Simulation summary

Q: What does HSE06 on r2SCAN geometries give for an O atom (bonded to 3 In at 2.03 to 2.13 Å) (the 3rd highest in coupling of 3 such) in In<sub>2</sub>O<sub>3</sub> (amorphous) (undefected host, quenched structure no. 4) (remark: such values missed their lab check; a learned potential made the glass)?
A: The NQCC C_Q for ¹⁷O is 3.92 MHz.

Q: What does CCSD(T)//ωB97X-D3(BJ) give for the gas-phase electron-impact dissociative ionization IrHF + e⁻ → F⁺ + IrH + 2e⁻ (remark: not checked against measurements; a ground state's spin is unsure)?
A: The 0 K thermochemical limit for the reaction is 21.23 eV.

Task: estimate the HSE06 on r2SCAN geometries result for a Ga atom (bonded to 5 O at 1.84 to 2.11 Å) in Ga<sub>2</sub>O<sub>3</sub> (amorphous) (undefected host, quenched structure no. 3) (remark: such values missed their lab check; a learned potential made the glass).
Answer: ⁷¹Ga QCC (C_Q) -13.8 MHz

Q: What does transition-state theory on rev-vdW-DF2//r2SCAN+rVV10 (no better than guessing on published processes) give for the initial uptake of bis(ethylbenzene)molybdenum after the inhibitor butanal (100 Pa; a layer with a one-molecule gap in each cell wherever it stays) on bare W(110) surface versus an amorphous Si<sub>3</sub>N<sub>4</sub> surface with 4.3 NH<sub>2</sub> per nm² and 4.3 NH per nm² (10 Pa precursor partial pressure) (remark: this method missed its lab check on sticking probabilities; first steps on ideal surfaces, not a film's selectivity; one patch of a glass that a learned potential made; the slab has a lower form; this approach missed its lab check on selectivity; uptake on Si3N4 is rough; uptake on W(110) may be too high)?
A: The decadic logarithm of the uptake rate ratio r(W(110))/r(Si<sub>3</sub>N<sub>4</sub>) at 150 °C is 17.7, the decadic logarithm of the uptake rate ratio r(W(110))/r(Si<sub>3</sub>N<sub>4</sub>) at 250 °C is 14.4 and the decadic logarithm of the uptake rate ratio r(W(110))/r(Si<sub>3</sub>N<sub>4</sub>) at 350 °C is 12.1.